Simulation summary

AuN₂Ta in R3̄m
functional: r²SCAN
calculated minimum direct band gap: 0.596 eV